Simulation summary

rhombohedral BaMg2Au2Ga2 (space group R-3m) was studied in r²SCAN (remark: metallic, and in good metals electrons carry most of the heat), where its bulk over shear modulus equals 2.59, its longitudinal sound speed equals 3.47 km/s, its transverse sound speed equals 1.75 km/s, its mean sound speed equals 1.96 km/s, its Debye temperature equals 205 K and its minimum lattice thermal conductivity equals 0.48 W/(m K).
MgZn2-type BaMg2 was studied in r²SCAN, where its bulk modulus equals 23 GPa.